Simulation summary

[hybrid DFT (HSE06)] RbMgSb (No. 129), neutral Sb vacancy, supercell size: 48 atoms: computed width of the largest electronic gap close to EF = 1.247 eV, total magnetic moment per cell = 1 μ_B, maximum spin magnetic moment on a single atom = 0.014 μ_B
[DFT (LDA)] PbN3Cl (No. 11), S replacing Cl, 1 of 6 replaced (remark: doubtful: the moment doesn't fit the electron count, so bands are partly filled on this k-mesh): total magnetic moment per cell = 0.504 μ_B, maximum spin magnetic moment on a single atom = 0.198 μ_B